Q: What does r2SCAN give for Zr$_2$BaO$_5$ in C2/m?
A: The hole mass (along b) is 3.0 m_e and the hole mass (along c) is 3.6 m_e.

Task: estimate the r²SCAN+rVV10 shifted to the HSE06 gap result for C$_9$H$_{11}$ClCuN$_6$ in Pmn2$_1$.
Answer: onset of direct absorption at 1 per μm 3.86 eV, calculated onset above band gap 0.00 eV, onset of direct absorption at 10 per μm 3.86 eV, direct absorption at 589 nm 0.00 per μm and efficiency of an ideal solar cell 0.5 μm thick by direct absorption 0.1 %

Task: estimate the r²SCAN+rVV10 result for PtIrBa$_2$N in P4/mmm.
Answer: formation energy -0.69 eV/atom

Q: What does r2SCAN give for Pt$_2$MoTi$_5$ in I4/mmm?
A: The nearest neighbours (Ti–Pt) is 2.72 Å, the nearest neighbours (Ti–Mo) is 2.74 Å and the nearest neighbours (Ti–Ti) is 2.74 Å.

Q: What does r²SCAN+rVV10 shifted to the HSE06 gap give for rhombohedral arsenic telluride?
A: The calculated onset above band gap is 0.12 eV, the onset of direct absorption at 10 per μm is 0.92 eV, the direct absorption at 589 nm is 150 per μm and the efficiency of an ideal solar cell 0.5 μm thick by direct absorption is 14.7 %.

Q: What does r2SCAN give for Sn$_7$Zn$_2$Ba$_3$ in Cmmm?
A: The colour CIELAB (L*) is 81, the colour CIELAB (a*) is 0.00, the colour CIELAB (b*) is 5 and the colour CIELAB (C*) is 5.

Task: estimate the r2SCAN result for ZnPd$_4$La$_2$Si$_3$ in P-4m2.
Answer: colour CIELAB (L*) 76, colour CIELAB (a*) 0.00, colour CIELAB (b*) 7 and colour CIELAB (C*) 7

Task: estimate the r2SCAN result for Os$_2$TlLiO$_8$ in C2/m.
Answer: magnetisation 0.12 T and spin polarisation at Fermi level 100 %

Task: estimate the r²SCAN+rVV10 result for Ag$_2$Fr$_2$SeS in P2$_1$/m.
Answer: nearest neighbours (Ag–S) 2.36 Å, nearest neighbours (Ag–Se) 2.47 Å, nearest neighbours (Fr–S) 3.52 Å and nearest neighbours (Fr–Se) 3.59 Å

Q: What does r2SCAN give for GaPd$_{12}$La$_4$ in Im-3m?
A: The bulk modulus is 121 GPa.

Task: estimate the r2SCAN result for La2MnIr3P4 in P-4m2 (remark: metallic, and in good metals electrons carry most of the heat).
Answer: bulk over shear modulus 2.10, longitudinal sound speed 5.02 km/s, transverse sound speed 2.71 km/s, mean sound speed 3.03 km/s, Debye temperature 348 K and minimum lattice thermal conductivity 0.87 W/(m K)

Q: What does r2SCAN give for ScZrZn4 in F-43m?
A: The states at the Fermi level is 0.57 per eV per atom.

Task: estimate the r2SCAN result for AuTi$_3$O in Pm-3m.
Answer: reflectance (450 nm) 50 %, reflectance (550 nm) 58 %, reflectance (633 nm) 53 % and reflectance (650 nm) 54 %

Q: What does r²SCAN+rVV10 give for LiAgThTe3 in Cmcm?
A: The mean Bader basin volume (Li) is 5.0 Å³, the mean Bader basin volume (Ag) is 22.1 Å³, the mean Bader basin volume (Th) is 23.4 Å³ and the mean Bader basin volume (Te) is 43.3 Å³.

Task: estimate the r2SCAN result for AlNi$_2$Y$_6$ in Immm.
Answer: interband ε2 (3 eV) 12 and interband ε2 (5 eV) 5.1

Q: What does r²SCAN+U give for K$_4$CoP$_2$O$_8$ in C2/m?
A: The volume is 14.3 Å³/atom.

Q: What does r2SCAN give for strontium orthogermanate in I4/mmm?
A: The volume is 13.0 Å³/atom.

Task: estimate the r2SCAN result for Zn$_2$YGe in P4/mmm.
Answer: interband ε2 (3 eV) 10 and interband ε2 (5 eV) 5.7

Q: What does r²SCAN+U give for NaAgPuCl6 in P-31c?
A: The field gradient Vzz (Cl) is 7.91 ×10²¹ V/m², the field gradient's asymmetry (Cl) is 0.57, the quadrupole coupling size (Cl) is 15.6 MHz and the highest NQR line (Cl) is 8.23 MHz.

Task: estimate the r2SCAN result for Fr$_2$MgFeC$_6$N$_6$ in Fm-3m.
Answer: field gradient's asymmetry (N) 0.00, quadrupole coupling size (N) 3.00 MHz and highest NQR line (N) 2.25 MHz

Q: What does r²SCAN+rVV10 give for C$_{14}$H$_{12}$O$_4$S in Cc?
A: The calculated least direct gap is 2.80 eV.

Task: estimate the r2SCAN result for AlNi$_3$Y$_2$ in P6$_3$/mmc.
Answer: interband ε2 (3 eV) 12 and interband ε2 (5 eV) 6.0

Task: estimate the r²SCAN+rVV10 result for indium monosulfide in R3m.
Answer: energy above hull 14 meV/atom, cohesive energy 3.55 eV/atom and density 4.63 g/cm³
In the lab, InS (Pnnm) shows a density of 5.18 g/cm³.

Q: What does HSE06 give for CoKO$_2$ in P4/nmm?
A: The calculated least direct gap is 3.25 eV.

Task: estimate the r2SCAN result for Zr$_2$ON$_2$ in P1.
Answer: elastic constant (C44) 99.6 GPa, elastic constant (C55) 94.5 GPa, elastic constant (C66) 96.5 GPa, elastic constant (C14) -0.6 GPa, elastic constant (C15) -0.3 GPa and elastic constant (C16) -1.0 GPa

Task: estimate the r2SCAN result for Sc3Ni20B6 in Fm-3m.
Answer: nearest neighbours (Ni–B) 2.07 Å and nearest neighbours (Sc–Ni) 2.48 Å

Task: estimate the r2SCAN result for Pt9In2Bi in P4/mmm.
Answer: states at the Fermi level per eV per atom of its element (Pt 5d) 0.60, states at the Fermi level per eV per atom of its element (In 5s) 0.060, states at the Fermi level per eV per atom of its element (In 5p) 0.035, states at the Fermi level per eV per atom of its element (Bi 6s) 0.002 and states at the Fermi level per eV per atom of its element (Bi 6p) 0.060

Task: estimate the r²SCAN+rVV10 result for Hf$_4$AgTe$_8$ in F-43m.
Answer: plasma frequency 2.10 eV, rms Fermi velocity 3.85 ×10⁵ m/s and resistivity times mean free path 43.8 ×10⁻¹⁶ Ω m²

Q: What does HSE06 give for IrCaLi$_2$Cl$_8$ in P-1?
A: The calculated least direct gap is 1.55 eV.

Q: What does r2SCAN give for MgSr$_4$Ba$_3$ in P4/mmm?
A: The site moments (Mg) is -0.08 μB.

Task: estimate the r²SCAN+rVV10 result for Hg2TlBr in Cmcm.
Answer: nearest neighbours (Tl–Br) 3.11 Å and nearest neighbours (Hg–Hg) 3.23 Å

Q: What does r²SCAN+rVV10 give for La2ZrSe5 in Pnma?
A: The electron density of states mass is 0.81 m_e, the effective density of conduction states at 300 K is 1.8e+19 per cm³, the distance to the next conduction band is 0.25 eV, the hole mass is 0.52 m_e, the hole density of states mass is 0.52 m_e and the effective density of valence states at 300 K is 9.5e+18 per cm³.